We ran RPBE on the (010) face of orthorhombic AlIr2O6 (space group Cmmm, No. 65) (slab: large) and found that its OOH adsorption energy (RPBE) is 4.13 eV.